## Mo7 Ta1 (space group P4/mmm)
MS-B86bl results
electronic density of states near the Fermi level (within about 0.4 eV): 0.510 states/eV per atom